Simulation summary

We ran r²SCAN+rVV10 on non-crystalline SiAsSe (atomic ratio Si:As:Se = 39:24:37) (remark: a learned potential made the glass) and found that its mass per unit volume is 3.528 g cm⁻³, its Young's modulus is 29.7 GPa, its average coordination number Z is 3.03, its mean bond length is 2.355 Å and its formation energy per atom is -0.159 eV per atom. We ran DFT (r2SCAN) on a-Ni3Ta (remark: a learned potential made the glass) and found that its mass per unit volume is 12.01 g cm⁻³, its average coordination number Z is 12.1, its mean bond length is 2.584 Å and its formation energy per atom is -0.141 eV per atom. When amorphous Zn61Sn39 oxide is calculated with r²SCAN+rVV10 (remark: a learned potential made the glass), the mass per unit volume is 6.142 g cm⁻³, the Young's modulus is 111 GPa, the average number of nearest neighbors per cation is 4.91, the mean bond length is 2.027 Å and the formation energy per atom is -1.67 eV per atom. We ran r²SCAN+rVV10 on non-crystalline Zr–Ti–La–O (13.7 at.% Zr, 11.2 at.% Ti, 10.2 at.% La and 65 at.% O) (remark: a learned potential made the glass) and found that its mass per unit volume is 5.317 g cm⁻³, its Young's modulus is 113 GPa, its average number of nearest neighbors per cation is 6.43, its mean bond length is 2.199 Å and its formation energy per atom is -3.62 eV per atom. When non-crystalline Y–Al–Ta–O (17.4 at.% Y, 9.4 at.% Al, 9.4 at.% Ta and 63.8 at.% O) is calculated with r²SCAN+rVV10 (remark: a learned potential made the glass), the mass per unit volume is 5.759 g cm⁻³, the Young's modulus is 114 GPa, the average number of nearest neighbors per cation is 5.87, the mean bond length is 2.129 Å and the formation energy per atom is -3.50 eV per atom. When non-crystalline In–Sn–Ga–O (18.8 at.% In, 15.5 at.% Sn, 2.6 at.% Ga and 63.1 at.% O) is calculated with r²SCAN+rVV10 (remark: a learned potential made the glass), the mass per unit volume is 6.633 g cm⁻³, the Young's modulus is 118 GPa, the average number of nearest neighbors per cation is 5.71, the mean bond length is 2.105 Å and the formation energy per atom is -1.79 eV per atom. We ran r²SCAN+rVV10 on non-crystalline SiTeS (atomic ratio Si:Te:S = 8:58:34) (remark: a learned potential made the glass) and found that its mass per unit volume is 4.526 g cm⁻³, its Young's modulus is 17.6 GPa, its average coordination number Z is 2.31, its mean bond length is 2.532 Å and its formation energy per atom is -0.0500 eV per atom. We ran DFT (r2SCAN) on a-FeHfP (atomic ratio Fe:Hf:P = 61:16:23) (remark: a learned potential made the glass) and found that its mass per unit volume is 8.704 g cm⁻³, its average coordination number Z is 11.8, its mean bond length is 2.648 Å and its formation energy per atom is -0.313 eV per atom. We ran a learned potential on non-crystalline Si–Mg–O–N (27 at.% Si, 15.2 at.% Mg, 34.6 at.% O and 23.1 at.% N) and found that its density (d) is 2.763 g cm⁻³, its total atom concentration is 82.89 atoms/nm³ and its coordination number averaged over all cations is 4.265. We ran r²SCAN+rVV10 on non-crystalline Zr–Hf–Al–O–N (27.4 at.% Zr, 7.2 at.% Hf, 3.4 at.% Al, 37.2 at.% O and 24.8 at.% N) (remark: a learned potential made the glass) and found that its mass per unit volume is 6.297 g cm⁻³, its Young's modulus is 159 GPa, its average number of nearest neighbors per cation is 5.90, its mean bond length is 2.130 Å and its formation energy per atom is -2.79 eV per atom. When non-crystalline GeAsTeSe (atomic ratio Ge:As:Te:Se = 19:34:27:20) is calculated with r²SCAN+rVV10 (remark: a learned potential made the glass), the mass per unit volume is 4.904 g cm⁻³, the Young's modulus is 20.9 GPa, the average coordination number Z is 2.73, the mean bond length is 2.526 Å and the formation energy per atom is 0.0127 eV per atom. We ran r²SCAN+rVV10 on non-crystalline Si–Al–B–O–N (26.8 at.% Si, 6.8 at.% Al, 2.1 at.% B, 59.2 at.% O and 5.1 at.% N) (remark: a learned potential made the glass) and found that its mass per unit volume is 2.375 g cm⁻³, its Young's modulus is 78.4 GPa, its average number of nearest neighbors per cation is 3.95, its mean bond length is 1.646 Å and its formation energy per atom is -2.78 eV per atom. When a-FeBP (atomic ratio Fe:B:P = 81:10:9) is calculated with DFT (r2SCAN) (remark: a learned potential made the glass), the mass per unit volume is 7.239 g cm⁻³, the average coordination number Z is 12.2, the mean bond length is 2.516 Å and the formation energy per atom is -0.0206 eV per atom. We ran r²SCAN+rVV10 on non-crystalline Hf–Y–Si–O (22.8 at.% Hf, 7.3 at.% Y, 4.5 at.% Si and 65.5 at.% O) (remark: a learned potential made the glass) and found that its mass per unit volume is 7.763 g cm⁻³, its Young's modulus is 129 GPa, its average number of nearest neighbors per cation is 6.18, its mean bond length is 2.117 Å and its formation energy per atom is -3.67 eV per atom. We ran r²SCAN+rVV10 on non-crystalline Zr–Si–O (24.3 at.% Zr, 9 at.% Si and 66.7 at.% O) (remark: a learned potential made the glass) and found that its mass per unit volume is 4.687 g cm⁻³, its Young's modulus is 124 GPa, its average number of nearest neighbors per cation is 5.80, its mean bond length is 2.040 Å and its formation energy per atom is -3.45 eV per atom. We ran r²SCAN+rVV10 on non-crystalline GeTe (atomic ratio Ge:Te = 35:65) (remark: a learned potential made the glass) and found that its mass per unit volume is 5.443 g cm⁻³, its Young's modulus is 24.4 GPa, its average coordination number Z is 2.74, its mean bond length is 2.684 Å and its formation energy per atom is 0.0563 eV per atom.